Task: estimate the PBEsol ΔSCF on r2SCAN+rVV10 geometries result for a surface O atom (bonded to Si, and to Si of the adsorbate; 0.4 Å below the adsorbate-free surface's top heavy atom) beside the adsorbed product of the step O-Si(nPr)(OMe)2* + H2O → O-Si(nPr)(OH)(OMe)* + MeOH (earlier: Si(nPr)(OMe)3 binds at O-H and loses OMe as MeOH) on a-SiO2 with OH coverage of 4.1 nm⁻² (0.69 nm⁻² coverage) (remark: its lab check passed, but had no case like this; one small patch, and a learned potential made the glass; the surface is metastable, as it has a lower form; the product may have lower forms).
Answer: BE(O 1s) relative to E_vac of the surface prior to adsorption (single-line experimental calibration) 537.74 eV and O 1s CLS relative to the substrate component -0.42 eV

Task: estimate the HSE06 ΔSCF on r2SCAN+rVV10 geometries result for a surface O atom (bonded to H and 2 Al; donating an H bond to O; 3.4 Å below the adsorbate-free surface's top heavy atom) beside reacted HF (split into F (on Al) and H (on O)) on amorphous Al2O3 with 7.2 OH per nm² (coverage 0.90 per nm²) (remark: its lab check passed, but had no case like this; one small patch, and a learned potential made the glass; the surface is metastable, as it has a lower form; other products may be lower).
Answer: BE(O 1s) relative to E_vac of the surface prior to adsorption (single-line experimental calibration) 537.03 eV and O 1s CLS relative to the substrate component 1.04 eV

Task: estimate the PBEsol ΔSCF on r2SCAN+rVV10 geometries result for an O atom (in C3H8AlO2; bonded to C and Al, and to Ga of the surface) of the adsorbed product of the step O-AlMe(OiPr)* + H2O → O-Al(OH)(OiPr)* + CH4 (earlier: AlMe2(OiPr) monomer binds at O-H and loses Me as CH4) on a-InGaZnO4 with OH coverage of 6.9 nm⁻² (0.86 nm⁻² coverage) (remark: its lab check passed, but had no case like this; one small patch, and a learned potential made the glass; the surface is metastable, as it has a lower form; the product may have lower forms).
Answer: BE(O 1s) relative to E_vac of the surface prior to adsorption (single-line experimental calibration) 537.12 eV and O 1s CLS relative to the substrate component 2.48 eV

Q: What does PBEsol ΔSCF on r2SCAN geometries give for an O atom (bonded to 1 Ti at 1.80 Å and 2 Hf at 2.08 to 2.21 Å; bonded to the added Ti; 3.9 Å into the amorphous HfO2 from the electrode's outer plane) at Ti on Hf's site (2.6 Å into the amorphous HfO2 from the electrode's outer plane) in a stack of amorphous HfO2 between TiN(001) electrodes with 5.2 more O per nm² (remark: atoms' shifts narrowly missed their lab check; one small model of the interface; the stack has a lower, rebuilt form; the oxide's binding energies are probably too high)?
A: The O 1s binding energy relative to the Fermi level, calibrated to one measured line is 529.82 eV.

Q: What does HSE06 ΔSCF give for the mean line of the regular O atoms inside the amorphous In3GaZn2O8 in a stack of amorphous Al2O3 on amorphous In3GaZn2O8 (remark: one small model of the interface)?
A: The O 1s core-electron binding energy (CEBE) relative to E_v of amorphous In3GaZn2O8, after one-point calibration to experiment is 527.79 eV.

Task: estimate the LAK ΔSCF on r2SCAN geometries result for an O atom (bonded to 3 Hf at 1.99 to 2.52 Å; 4.1 Å into the amorphous HfO2 from the electrode's outer plane) in a stack of amorphous HfO2 sandwiched between TaN(001) electrodes (remark: atoms' shifts narrowly missed their lab check; one small model of the interface; the oxide's binding energies are probably too high).
Answer: O 1s binding energy relative to the Fermi level, calibrated to one measured line 531.21 eV

Task: estimate the PBEsol ΔSCF on r2SCAN+rVV10 geometries result for an O atom (bonded to 3 Ru of the surface; one of 3 alike) of reacted O3 (split into 3 × O (on Ru)) on bare Ru(0001) surface (0.99 nm⁻² coverage) (remark: other products may be lower).
Answer: O 1s binding energy (referenced to the Fermi level, calibrated to one measured line) 530.49 eV

Q: What does HSE06 ΔSCF give for the mean line of the regular O atoms inside the amorphous Al2O3 in a stack of Al2O3-on-In0.5Ga0.5As heterostructure with (110) substrate orientation (remark: one small model of the interface; the alloy is an ordered stand-in)?
A: The O 1s core-level energy below the In0.5Ga0.5As valence band maximum, with one-point calibration to experiment is 532.25 eV.

Task: estimate the PBEsol ΔSCF on r2SCAN+rVV10 geometries result for a surface O atom (bonded to 3 Hf, and to Hf of the adsorbate; 1.1 Å below the adsorbate-free surface's top heavy atom) beside the adsorbed product of the step O-Hf(C5H5)(NMe2)2* + O3 → O-Hf(C5H5)(NMe2)(NMeCH2-OOOH)* (earlier: HfCp(NMe2)3 binds at O-H and loses NMe2 as HNMe2) on hydroxyl-covered monoclinic HfO2(-111) with OH densities of 2.3 nm⁻² (terminal) and 2.3 nm⁻² (bridging) (0.76 nm⁻² coverage) (remark: its lab check passed, but had no case like this; the product may have lower forms).
Answer: BE(O 1s) relative to E_vac of the surface prior to adsorption (single-line experimental calibration) 535.29 eV and O 1s CLS relative to the substrate component -0.06 eV

Task: estimate the r2SCAN ΔSCF on r2SCAN+rVV10 geometries result for an O atom (in O3Ru; bonded to Ru, and to 3 Cu of the surface; one of 2 alike) of the adsorbed product of the step RuO4 → RuO3* + O* on bare Cu(111) (coverage 1.14 per nm²) (remark: its lab check passed, but had no case like this; the product may have lower forms).
Answer: O 1s binding energy (referenced to the Fermi level, calibrated to one measured line) 529.66 eV

Q: What does HSE06 ΔSCF on r2SCAN+rVV10 geometries give for an O atom (in ClMoO2; bonded to Mo; accepting an H bond from O; one of 2 alike) of the adsorbed product of the step O-H* + MoO2Cl2 → O-MoO2Cl* + HCl on Si(111), with one OH on each top Si atom (coverage 0.87 per nm²) (remark: its lab check passed, but had no case like this; an idealized termination; the product may have lower forms; less sure, as electrons probably drifted into a level that the hole pulls down)?
A: The BE(O 1s) relative to E_vac of the surface prior to adsorption (single-line experimental calibration) is 535.59 eV.

Task: estimate the PBEsol ΔSCF on r2SCAN geometries result for an O atom (bonded to 1 Al at 1.87 Å and 2 Hf at 2.02 to 2.21 Å; 1.7 Å into the monoclinic HfO2(001) from the electrode's outer plane) in a stack of (001)-oriented monoclinic HfO2 between (001)-oriented Ti3AlC electrodes (remark: atoms' shifts narrowly missed their lab check; one small model of the interface; the stack's own moments are left out; the oxide's binding energies are probably too high).
Answer: O 1s binding energy relative to the Fermi level, calibrated to one measured line 531.10 eV

Task: estimate the PBEsol ΔSCF on r2SCAN+rVV10 geometries result for an O atom (bonded to C; 5.3 Å above the adsorbate-free surface's top heavy atom) of intact adsorbed Mo(CO)6 on clean (100) surface of TiN (0.86 nm⁻² coverage) (remark: its lab check passed, but had no case like this; a charge-transfer final state, so the main line may lie higher).
Answer: O 1s binding energy (referenced to the Fermi level, calibrated to one measured line) 533.59 eV

Q: What does HSE06 ΔSCF on r2SCAN+rVV10 geometries give for a surface O atom (bonded to 3 Ti, and to Hf of the adsorbate; 1.1 Å below the adsorbate-free surface's top heavy atom) beside the adsorbed product of the step HfCl4 → HfCl3* + Cl* on bare rutile-phase TiO2 (110) substrate (0.87 nm⁻² coverage) (remark: its lab check passed, but had no case like this; the product may have lower forms)?
A: The BE(O 1s) relative to E_vac of the surface prior to adsorption (single-line experimental calibration) is 536.36 eV and the O 1s CLS relative to the substrate component is 0.21 eV.

Task: estimate the HSE06 ΔSCF on r2SCAN+rVV10 geometries result for a surface O atom (bonded to 3 Zn, and to In of the adsorbate; 0.1 Å below the adsorbate-free surface's top heavy atom) beside the adsorbed product of the step O-H* + InMe3 → O-InMe2* + CH4 on hydroxylated wurtzite ZnO(0001) with a bridging OH density of 5.6 × 10¹⁴ cm⁻² (0.92 nm⁻² coverage) (remark: its lab check passed, but had no case like this; the slab has an unscreened polarization field; the slab's own field lowers the top's lines by roughly 0.2 eV against the substrate's; the product may have lower forms).
Answer: BE(O 1s) relative to E_vac of the surface prior to adsorption (single-line experimental calibration) 532.27 eV and O 1s CLS relative to the substrate component -0.84 eV

Q: What does PBEsol ΔSCF on r2SCAN+rVV10 geometries give for a surface O atom (bonded to Ir, and to C of the adsorbate; 0.8 Å above the adsorbate-free surface's top heavy atom) beside intact adsorbed aniline on Ir(111) with a quarter monolayer of O adsorbed at fcc hollows in a (2×2) pattern (0.98 nm⁻² coverage) (remark: its lab check passed, but had no case like this; a bond of the surface opens)?
A: The O 1s binding energy (referenced to the Fermi level, calibrated to one measured line) is 529.93 eV.

Q: What does LAK ΔSCF on r2SCAN geometries give for an O atom (bonded to 1 Al at 2.00 Å and 5 Ti at 2.23 to 2.38 Å; bonded to the added Al; in the electrode's outer plane) at Al on N's site (2.0 Å into the monoclinic ZrO2(010) from the electrode's outer plane) in a stack of MIM structure with a monoclinic ZrO2(010) dielectric, TiN(001) electrodes and 5.5 × 10¹⁴ cm⁻² of excess O (remark: atoms' shifts narrowly missed their lab check; one small model of the interface; includes a wider rearrangement of the stack; atoms move off their sites; the oxide's binding energies are probably too high)?
A: The O 1s binding energy relative to the Fermi level, calibrated to one measured line is 530.91 eV.

Q: What does LAK ΔSCF on r2SCAN geometries give for an O atom (bonded to 1 Al at 1.75 Å and 2 Mo at 2.01 to 2.20 Å; 1.7 Å into the amorphous Al2O3 from the electrode's outer plane) in a stack of amorphous Al2O3 capacitor with Mo(110) electrodes and 6.2 excess O atoms per nm² (remark: atoms' shifts narrowly missed their lab check; one small model of the interface; the stack has a lower, rebuilt form; the oxide's binding energies are probably too high)?
A: The O 1s binding energy relative to the Fermi level, calibrated to one measured line is 530.02 eV.

Q: What does r2SCAN ΔSCF on r2SCAN+rVV10 geometries give for a surface O atom (bonded to H and Si, and to Hf of the adsorbate; donating an H bond to O; level with the adsorbate-free surface's top heavy atom; one of 3 alike) beside intact adsorbed HfI4 on (0001) surface of 4H-SiC with every top-layer Si atom terminated by a single OH (1.02 nm⁻² coverage) (remark: its lab check passed, but had no case like this; an idealized termination)?
A: The BE(O 1s) relative to E_vac of the surface prior to adsorption (single-line experimental calibration) is 537.27 eV.

Task: estimate the PBEsol ΔSCF on r2SCAN+rVV10 geometries result for an O atom (bonded to C, and to Co of the surface) of intact adsorbed HCOOH on bare Co(0001) surface (1.19 nm⁻² coverage).
Answer: O 1s binding energy (referenced to the Fermi level, calibrated to one measured line) 532.23 eV

Q: What does RPBE ΔSCF on r2SCAN+rVV10 geometries give for a surface O atom (bonded to 3 Mo, and to Hf of the adsorbate; 0.1 Å above the adsorbate-free surface's top heavy atom; one of 2 alike) beside intact adsorbed HfCl4 on 0.5 ML O(3-fold hollow)/Mo(110)-(2×1) (0.89 nm⁻² coverage) (remark: its lab check passed, but had no case like this; at best metastable, as a reacted form is lower)?
A: The O 1s binding energy (referenced to the Fermi level, calibrated to one measured line) is 530.74 eV.